DFT results

Ga$_4$In$_2$Ca$_3$ (P3m1) by r²SCAN => formation energy -0.56 eV atom⁻¹
Li6NiCo(CO3)2(PO4)2 (Pm) by r²SCAN+U => P 3p PDOS per atom integrated over occupied states 1.1, P 3p-band center vs. VBM (occupied states) -5.77 eV, O 2p PDOS per atom integrated over occupied states 5.0, O 2p-band center vs. VBM (occupied states) -3.55 eV